## gaseous InH2(SiMe3), name: dihydrido(trimethylsilyl)indium
ωB97M-V without VV10//ωB97X-D3(BJ) results
remark: not checked against measurements
static isotropic electronic polarizability α_iso: 16.3 Å^3

## splitting of HCOOH* into HCO* and OH* on the (110) face of molybdenum with preadsorbed fluorine at 10.7 × 10¹⁴ cm⁻², in-plane cell area 1.12 nm²
RPBE//rev-vdW-DF2 results
remark: the layer rearranges into a higher form than its reference, and a lower one may exist; the layer has a lower arrangement that the search missed; the barrier may be too high, as the path starts above the reactants' lowest state
ETS − EIS, with the adsorbed reactant as initial state: 0.65 eV
ETS − E(separately adsorbed products): 2.06 eV

## a free-standing (011) film of 8 cation layers cut from polar orthorhombic (Pca21) HfO2, polar axis c, with 3 × (O replaced by 2 F) on each face per 37 Å² cell
r²SCAN+rVV10 results
remark: not checked against measurements
average M–O_3c bond length on the negative polar face: 2.07 angstrom
mean atoms-in-molecules (AIM) charge per O atom bonded to 3 cations at the negative (P−) polar face: -1.28 e

## the gas-phase dissociation SbOBr → SbBr + O
CCSD(T)//ωB97X-D3(BJ) results
remark: not checked against measurements
bond dissociation energy at 0 K: 4.49 eV

## an O vacancy near the interface of amorphous HfO2 on amorphous InGaZn4O7, 5.5 Å into the amorphous HfO2 from interface 2, at a site bonded to 4 Hf, Fermi level at the VBM of amorphous InGaZn4O7, against O2 molecules
HSE06 results
remark: one site in one model; a nearby site is lower; a lower state of another sort isn't counted; not converged with the cell's size; a lower structure may be missing; not checked against measurements
E^f (q = +2): -1.84 eV

## YAG (yttrium aluminum garnet), carbon on the oxygen site
r²SCAN with HSE06 band edges results
remark: a charge may not be stable; the host's gap may be too narrow
double donor level (2+/+) above Ev: 2.66 eV
double donor level (2+/+) below Ec: 3.59 eV

## layered hexagonal (held flat) ZnO with Sr on 33.3% of the cation sites, stress-free, one quasi-random Zn32Sr16O48 cell
r²SCAN+rVV10 results
remark: not checked against measurements
lattice constant a: 3.625 angstrom
unit-cell edge c: 4.864 angstrom

## reaction RuO(OH)2(g) → Ru(OH)2(g) + O(g)
r²SCAN-D4//ωB97X-D3(BJ) results
remark: not checked against measurements; a ground state's spin is unsure
bond dissociation energy at 0 K: 5.15 eV

## hydroxylated α-Al2O3(0001), with 15.3 bridging OH per nm², reaction O-H* + HfI4 → O-HfI3* + HI (first ligand exchange), 1.37 nm² cell
rev-vdW-DF2//r²SCAN+rVV10 results
remark: r2SCAN+rVV10 missed its lab check on barriers; a lower path may exist; a more strongly bound state lies off this path
barrier height referenced to the adsorbed state: 1.05 eV

## amorphous mixed oxide of indium, gallium and zinc in the atomic proportions 1:2:1, Ga atom (bonded to 4 O; to 5 O without the defect; 2.37 Å from the defect) at an O vacancy holding one H (charge -1; as H on metal; the missing O was bonded to 1 In, 2 Ga and 1 Zn; nearest metals Zn at 1.8 Å, In at 2.2 Å, Ga at 2.4 Å, Ga at 3.1 Å and Zn at 3.4 Å)
HSE06 on r²SCAN geometries results
remark: such values missed their lab check; a learned potential made the glass; it may ionize in a larger cell; metals trap two of the electrons, and in HSE06 such forms are almost never as stable as charge +1
⁷¹Ga NMR quadrupolar coupling parameter C_Q: 23.3 MHz

## clean NiSi(010) surface (indexed in Pnma with b as the shortest axis), F atom (bonded to Si of the surface; one of 2 alike) of reacted XeF2 (split into Xe (on Ni) and 2 × F (on Si)), coverage 0.89 × 10¹⁴ cm⁻²
RPBE ΔSCF on r²SCAN+rVV10 geometries results
remark: not checked against measurements; the thin slab distorts; the surface is metastable, as it has a lower form; other products may be lower
F 1s XPS chemical shift referenced to F bonded to Xe in the free XeF2 molecule after addition of the adsorbate-free surface's work function: -1.75 eV

## CaRh2Ge2 in I4/mmm
PBEsol results
remark: not checked against measurements
ballistic-limit conductance per cross-sectional area, current crossing the (001) plane: 0.506 ×10¹⁵ S/m²
ballistic-limit conductance per cross-sectional area, current crossing the (100) plane: 0.377 ×10¹⁵ S/m²
ballistic-limit conductance per cross-sectional area, current crossing the (110) plane: 0.375 ×10¹⁵ S/m²
ballistic-limit conductance per cross-sectional area, current crossing the (101) plane: 0.400 ×10¹⁵ S/m²
ballistic-limit conductance per cross-sectional area, current crossing the (111) plane: 0.384 ×10¹⁵ S/m²
orientation-averaged ballistic conductance per unit area: 0.419 ×10¹⁵ S/m²

## gaseous SiF2(SMe)⁻, singlet, anion of: difluoro(methanethiolato)silicon
ωB97X-D3(BJ) results
Hirshfeld atomic charge of Si: -0.06 e
partial charge per F atom (Hirshfeld): -0.29 e
Hirshfeld charge on the methanethiolato ligand: -0.37 e

## clean Cu(111), reaction SiMe2(nOct)(NMe2) → C12H28NSi* + H* (by C-H scission; SiMe2(nOct)(NMe2) = (dimethylamino)dimethyl(octyl)silane), 10 Pa gas pressure, 1.48 nm² cell
transition-state theory on optB88-vdW//r²SCAN+rVV10 results
remark: r2SCAN+rVV10 missed its lab check on sticking probabilities; crowded by its periodic images
Arrhenius activation energy of the reaction from the adsorbed state at 250 °C: 1.25 eV
lg(k/s⁻¹) for the reaction starting from the adsorbed state, 250 °C: 0.1
base-10 logarithm of the reverse rate coefficient in s⁻¹ at 250 °C: 6.0
log10 of the reaction probability at 250 °C: -4.5

## a-InGaO (In:Ga = 3:1), In atom (bonded to 5 O; 3.50 Å from the defect) at interstitial H (charge -1; as H on metal; nearest metals In at 1.7 Å, Ga at 2.3 Å, In at 3.0 Å, Ga at 3.2 Å and Ga at 3.2 Å)
LAK on r²SCAN geometries results
remark: such values missed their lab check, which had only other elements; a learned potential made the glass; the structure isn't a minimum in HSE06; usually not the lowest form at this charge; includes a lasting rearrangement of the glass
¹¹⁵In quadrupolar coupling constant C_Q: -171 MHz

## gas-phase dissociative electron attachment e⁻ + Co(tBu-dad) → Co + tBu-dad⁻, tBu-dad: 1,4-di-tert-butyl-1,4-diazabutadiene
ωB97M-V//ωB97X-D3(BJ) results
remark: not checked against measurements; a ground state's spin is unsure
minimum energy thermochemically required for the reaction at 0 K: 1.93 eV

## a-InZnO (In:Zn = 1:3), Zn atom (bonded to 3 O at 1.89 to 1.94 Å), undefected host, quenched structure no. 2
LAK on r²SCAN geometries results
remark: such values missed their lab check; a learned potential made the glass
zinc-67 quadrupolar coupling C_Q: 46.7 MHz

## dissociative attachment process e + InFI → I⁻ + InF in the gas phase
PBE0-D3(BJ)//ωB97X-D3(BJ) results
remark: not checked against measurements
minimum energy thermochemically required for the reaction at 0 K: -2.11 eV

## dehydrated amorphous SiO2 with strained, exposed Si sites and 1.4 free OH/nm², surface O atom (bonded to H and Si, and to Zr of the adsorbate; 0.3 Å below the adsorbate-free surface's top heavy atom) beside intact adsorbed ZrCl4, coverage 0.69 × 10¹⁴ cm⁻²
HSE06 ΔSCF on r²SCAN+rVV10 geometries results
remark: its lab check passed, but had no case like this; one small patch, and a learned potential made the glass; the surface is metastable, as it has a lower form; at best metastable, as a reacted form is lower
O 1s XPS binding energy referred to the vacuum level of the surface before adsorption and calibrated to a single measured peak: 539.48 eV
O 1s CLS relative to the substrate component: 1.32 eV

## W_Hf in free-standing monolayer 1T-HfSe2
dielectric-dependent range-separated hybrid r²SCAN results
remark: such values missed their lab check
donor level (+/0) above Ev: 0.50 eV
donor level (+/0) below Ec: 1.56 eV
(+1/0) transition level referenced to vacuum: -5.99 eV
acceptor level (0/−) above Ev: 0.98 eV
acceptor level (0/−) below Ec: 1.07 eV
(0/-1) transition level referenced to vacuum: -5.51 eV

## TiN (titanium mononitride) in Fm-3m, pure shear stress on the (001) plane in the [100] direction
r2SCAN results
elastic strain energy per atom at a shear strain of 1.4%: 1.1 meV per atom
elastic strain energy per atom at a shear strain of 3.5%: 6.6 meV per atom
elastic strain energy per atom at a shear strain of 7%: 26.1 meV per atom
elastic strain energy per atom at a shear strain of 10.5%: 58.1 meV per atom
elastic strain energy per atom at a shear strain of 14%: 102.2 meV per atom
elastic strain energy per atom at a shear strain of 17.5%: 157.9 meV per atom

## wurtzite GaN with 4.17% Gd on the cation sublattice, 0 GPa, one Ga46Gd2N48 quasirandom supercell, spatially uniform +P to −P switching through P6_3/mmc
PBEsol results
remark: not checked against measurements
activation barrier for ferroelectric switching: 434.6 meV per formula unit
end-point energy difference of the switching path (final minus initial) at fixed dopant arrangement: 0.0 meV per formula unit

## LaNiIn4 in Cmcm, crystal structure from r2SCAN, cell edges a, c, b in order of increasing length
LAK results
ballistic-limit conductance per cross-sectional area, current crossing the (111) plane: 0.425 ×10¹⁵ S/m²

## amorphous InGaZnO4 with an OH coverage of 6.9 nm⁻², etch step HBr(g) → Br (on 1 Ga) + H (on 1 O) (HBr splitting its H-Br bond, starting over Zn and O), surface area of 1.16 nm² per cell
r²SCAN+rVV10 results
remark: one patch of a glass that a learned potential made; the surface is metastable, as it has a lower form
ΔZPE of reaction (separated reactants → product): 0.18 eV